DFT results

We ran r2SCAN+rVV10//rev-vdW-DF2 on IrOCp adsorbed on Ir(100) (remark: the same calculation in rev-vdW-DF2 missed its lab check; an adsorbate's ring lies on the surface, and has nearly left its metal; some starts fell apart, so it may be short-lived) and found that its formation energy referenced to solid Ir and gas-phase CH₄, H₂O and H₂ is 5.00 eV.

We ran rev-vdW-DF2//r2SCAN+rVV10 on the reaction O-H* + TiCp(NMe2)3 → O-Ti(NMe2)3* + CpH (first ligand exchange) on hydroxylated anatase TiO₂(001), OH_t density = 4.7 nm⁻² (t = terminal) (A = 1.28 nm² per surface cell) (remark: not checked against measurements; charge probably enters the slab's conduction band, so it's sensitive to the k-mesh and method) and found that its binding energy before reaction (negative if bound) is -0.63 eV.

We ran HSE06 hybrid DFT on Sn on Si's site near the interface of pseudomorphic Si0.75Ge0.25 on Si(001) (2.0 Å into the Si from interface 1, at a site bonded to 4 Si, Fermi level at the VBM of Si0.75Ge0.25, against grey Sn and Si) (remark: one site in one model; a hybrid's energy for a metal is a doubtful reference; not checked against measurements) and found that its defect formation energy in charge state 0 is 0.59 eV.

When a C3≡Si• dangling bond near the Al₂O₃/4H-SiC(0001) interface (0.8 Å into the 4H-SiC from interface 1, the Si face, (0001), of 4H-SiC against Al2O3, total charge 0, reaction: Si• + HCl → Si-Cl + H) is calculated with LC-ωPBE (remark: one path at one site in one model; not checked against measurements), the reaction energy ΔEr with non-interacting reactants and non-interacting products is 0.13 eV.

When SiHCl₃ adsorbate on Ni/Si-terminated NiSi(111) with a preadsorbed Me-amd density of 1.9 nm⁻² (1.54 nm² cell, Me-amd: N,N'-dimethylacetamidinate) is calculated with r2SCAN+rVV10//rev-vdW-DF2 (remark: the same calculation in rev-vdW-DF2 missed its lab check on clean surfaces), the Ead (negative = bound) is -0.63 eV.

We ran ωB97X-D3(BJ) on the product complex of the gas-phase protolysis Hf(N(CH3)2)4 + CH3CH(CH3)OH → Hf(CH3CH(CH3)O)(N(CH3)2)3 + HN(CH3)2 (singlet state) and found that its interatomic distance R(Hf-N) for the bond cleaved during the reaction is 2.49 Å, its Mayer bond order of the reaction's scissile Hf–N bond is 0.29, its interatomic distance R(H-O) for the bond cleaved during the reaction is 2.82 Å, its Mayer bond order of the reaction's scissile H–O bond is 0.00, its d(Hf–O) for the bond formed by the reaction is 1.99 Å and its Mayer bond order of the new Hf–O bond made by the reaction is 0.96.

We ran HSE06-D3(BJ)//r2SCAN+rVV10 on the etch step Br(g) → Br (on its neighbour Ge), with none of the surface's bonds parted (the first reaction of Br• near the Ge-Ge back bond of (*Ge)GeBr3; once the site has reacted with 2 HBr) on Ge(100)-(2×1), with one H on each dimer atom (1.28 nm² cell) (remark: not checked against measurements; its electronic state is in doubt; without the halogen atom's spin-orbit coupling) and found that its reaction energy relative to the separated reactants is -0.71 eV.

When an Ag-on-Al substitution (Ag(Al)) in aluminum nitride (q = +1, S = 3/2, without phonon–carrier scattering, n_def = 1×10²⁰ cm⁻³) is calculated with r2SCAN + T-matrix and Boltzmann transport (remark: this method missed its lab check on dopants that give free carriers; the defect's scattering is probably a little low; leaves out scattering by the defect's spin or reorientation), the mean phonon relaxation rate due to defect scattering at 2 THz is 4.1 ns⁻¹, the mean phonon relaxation rate due to defect scattering at 3 THz is 270 ns⁻¹, the mean phonon relaxation rate due to defect scattering at 4 THz is 170 ns⁻¹, the mean phonon relaxation rate due to defect scattering at 6 THz is 62 ns⁻¹, the mean phonon relaxation rate due to defect scattering at 8 THz is 100 ns⁻¹ and the mean phonon relaxation rate due to defect scattering at 12 THz is 150 ns⁻¹.